DFT results

LDA gives Sr2Zr2Se3Te3 [Amm2, #38] (remark: doubtful: it includes the strain energy of another functional's geometry) an E_f of -1.27 eV per atom.
PET-MAD-S 1.6+D3(BJ) (machine-learned potential) gives Hf2SSe3 [P-3m1] (P-3m1 order with 12% unlike pairs) an E_f of -1.63 eV per atom.
SevenNet-0 (machine-learned potential) predicts that Fe3Co2Pt [P-3m1, #164] has an E_f of -0.11 eV per atom.
LDA predicts that orthorhombic magnesium metasilicate perovskite has an E_f of -3.08 eV per atom. Measurements on MgSiO3 (Pnma) find a formation enthalpy of -1450 kJ/mol (perovskite, 298 K).